Simulation summary

Calculations on monoclinic Br1 I3 K2 (space group C2/m, No. 12) with r2SCAN+rVV10 (remark: without LO-TO splitting) yield a highest Γ-point phonon frequency of 153 cm-1.
Calculations on monoclinic As1 B1 O3 (space group Cc, No. 9) with DFT (r2SCAN) (remark: without LO-TO splitting) yield a highest Γ-point phonon frequency of 1346 cm-1.
Calculations on orthorhombic SrIF (strontium fluoroiodide) (space group Pnma, No. 62) with DFT (r2SCAN) (remark: without LO-TO splitting) yield a highest Γ-point phonon frequency of 328 cm-1.
Calculations on triclinic Cl1 Nb1 O7 W1 (space group P1̄, No. 2) with r2SCAN+rVV10 (remark: without LO-TO splitting) yield a highest Γ-point phonon frequency of 979 cm-1.
Calculations on BiBr3 (space group R-3) with r2SCAN+rVV10 (remark: without LO-TO splitting) yield a highest Γ-point phonon frequency of 168 cm-1.
With DFT (r2SCAN), we obtain for orthorhombic Zn(SeCN)₂ (zinc selenocyanate) (space group Fdd2, No. 43) (remark: without LO-TO splitting) a highest Γ-point phonon frequency of 2197 cm-1.
Calculations on CaLa2O4 (space group Fd-3m) with DFT (r2SCAN) (remark: without LO-TO splitting) yield a highest Γ-point phonon frequency of 486 cm-1.
Calculations on trigonal Ca2 F1 P2 Sc1 (space group P3̄m1, No. 164) with DFT (r2SCAN) (remark: without LO-TO splitting) yield a highest Γ-point phonon frequency of 348 cm-1.